crystal, symmetry, case, theory, remark, result
bixbyite In2O3, -, "tin at the indium position, on the 8a site with 6 O neighbours at a mean 2.18 Å, in the growth that favours it most, with chemical potentials relative to the elements of 0 eV for Sn and -0.42 eV for In", r²SCAN with HSE06 band edges, not checked against measurements, formation energy at the VBM for charge state +1 -3.10 eV; defect formation energy with EF halfway between the VBM and CBM -1.79 eV
sinoite (Si2ON2), -, "sulfur at the oxygen position, in the growth that favours it most, with chemical potentials relative to the elements of -1.14 eV for S and -4.66 eV for O", r²SCAN with HSE06 band edges, not converged with the cell's size; an unsure finite-size correction; not checked against measurements, formation energy at the VBM for charge state +2 0.56 eV; formation energy at the VBM for charge state -3 19.70 eV
zincblende GaP, F-43m, "zinc interstitial, in the growth that favours it most, with chemical potentials relative to the elements of 0 eV for Zn", r²SCAN with HSE06 band edges, a lower state may be missing; the guest may have taken a host atom's site; not checked against measurements, formation energy at the VBM for charge state 0 3.08 eV
zinc-blende BP, F-43m, "interstitial Cu, in the growth that favours it most, with chemical potentials relative to the elements of 0 eV for Cu", r²SCAN with HSE06 band edges + a hydrogenic model with r²SCAN's band mass, a lower state may be missing; not checked against measurements, formation energy at the VBM for charge state 0 4.93 eV
zincblende InP, -, "fluorine at the phosphorus position, in the growth that favours it most, with chemical potentials relative to the elements of -3.79 eV for F and -0.71 eV for P", r²SCAN+rVV10 with HSE06 band edges, not checked against measurements, formation energy at the VBM for charge state 0 1.51 eV; formation energy at the VBM for charge state -1 3.26 eV; formation energy at the VBM for charge state -2 4.92 eV; defect formation energy with EF halfway between the VBM and CBM 1.51 eV
Hf1 O4 Zr1, P-1, "zinc interstitial, an ordered alloy, in the growth that favours it most, with chemical potentials relative to the elements of 0 eV for Zn", r²SCAN with HSE06 band edges, a lower state may be missing; not checked against measurements, formation energy at the VBM for charge state +2 -3.73 eV; formation energy at the VBM for charge state +1 0.73 eV; formation energy at the VBM for charge state 0 4.57 eV; defect formation energy with EF halfway between the VBM and CBM 1.65 eV
wurtzite CdSe, P63mc, "Li on Cd's site, in the growth that favours it most, with chemical potentials relative to the elements of -2.13 eV for Li and -1.45 eV for Cd", r²SCAN+rVV10 with HSE06 band edges, not checked against measurements, formation energy at the VBM for charge state +1 1.27 eV; formation energy at the VBM for charge state -1 1.24 eV; defect formation energy with EF halfway between the VBM and CBM 0.45 eV
anatase TiO2, I41/amd, "aluminum interstitial, in the growth that favours it most, with chemical potentials relative to the elements of -2.28 eV for Al", r²SCAN with HSE06 band edges + a hydrogenic model with r²SCAN's band mass, a lower state may be missing; not checked against measurements, formation energy at the VBM for charge state +2 -6.51 eV; formation energy at the VBM for charge state +1 -2.90 eV; formation energy at the VBM for charge state 0 0.73 eV
In3AlAs4, P-43m, "interstitial Si, an ordered alloy, in the growth that favours it most, with chemical potentials relative to the elements of 0 eV for Si", r²SCAN+rVV10 with HSE06 band edges, a lower state may be missing; not checked against measurements, formation energy at the VBM for charge state +3 1.79 eV; formation energy at the VBM for charge state +2 1.71 eV; formation energy at the VBM for charge state 0 3.62 eV; formation energy at the VBM for charge state -1 5.29 eV; defect formation energy with EF halfway between the VBM and CBM 2.74 eV
hexagonal La2O3, P-3m1, "P on O's site, on the 2d site with 4 La + 3 O neighbours at a mean 2.60 Å, in the growth that favours it most, with chemical potentials relative to the elements of -0.62 eV for P and -4.12 eV for O", r²SCAN with HSE06 band edges, not checked against measurements, formation energy at the VBM for charge state +4 -7.57 eV; formation energy at the VBM for charge state +3 -5.12 eV; formation energy at the VBM for charge state +1 1.10 eV; formation energy at the VBM for charge state 0 4.06 eV; formation energy at the VBM for charge state -1 6.39 eV
GaAl7N8, Cm, "interstitial Ru, an ordered alloy, in the growth that favours it most, with chemical potentials relative to the elements of -0.79 eV for Ru", r²SCAN with HSE06 band edges, a lower state may be missing; not checked against measurements, formation energy at the VBM for charge state +1 6.56 eV; formation energy at the VBM for charge state 0 10.08 eV; formation energy at the VBM for charge state -1 14.10 eV; formation energy at the VBM for charge state -2 18.89 eV; formation energy at the VBM for charge state -3 24.48 eV
2H-MoS2, P63/mmc, "Sn on Mo's site, in the growth that favours it most, with chemical potentials relative to the elements of -0.52 eV for Sn and -1.93 eV for Mo", r²SCAN+rVV10 with HSE06 band edges, not checked against measurements, formation energy at the VBM for charge state +1 3.85 eV; formation energy at the VBM for charge state 0 3.84 eV; formation energy at the VBM for charge state -1 4.25 eV; formation energy at the VBM for charge state -2 5.21 eV; defect formation energy with EF halfway between the VBM and CBM 3.51 eV
polar orthorhombic HfO2, Pca21, "bromine at the oxygen position, on the 4a site with 3 Hf + 1 O neighbours at a mean 2.21 Å, in the growth that favours it most, with chemical potentials relative to the elements of -1.93 eV for Br and -5.54 eV for O", r²SCAN with HSE06 band edges, not converged with the cell's size; not checked against measurements, formation energy at the VBM for charge state +1 -0.35 eV; defect formation energy with EF halfway between the VBM and CBM 2.69 eV
BN, F-43m, "Zr on B's site, in the growth that favours it most, with chemical potentials relative to the elements of -1.92 eV for Zr and -0.64 eV for B", r²SCAN with HSE06 band edges, not converged with the cell's size; not checked against measurements, formation energy at the VBM for charge state +1 6.99 eV; formation energy at the VBM for charge state 0 11.86 eV; formation energy at the VBM for charge state -1 18.06 eV; defect formation energy with EF halfway between the VBM and CBM 9.88 eV
Ga1 In1 O4 Zn1, R3m, "potassium at the gallium position, in the growth that favours it most, with chemical potentials relative to the elements of -2.23 eV for K and -3.76 eV for Ga", r²SCAN with HSE06 band edges + a polaron self-interaction correction, not converged with the cell's size; not checked against measurements, formation energy at the VBM for charge state -1 6.32 eV; defect formation energy with EF halfway between the VBM and CBM 4.80 eV
zincblende AlAs, F-43m, "hafnium at the aluminum position, in the growth that favours it most, with chemical potentials relative to the elements of -1.23 eV for Hf and -0.18 eV for Al", r²SCAN with HSE06 band edges + a polaron self-interaction correction, not checked against measurements, formation energy at the VBM for charge state 0 2.41 eV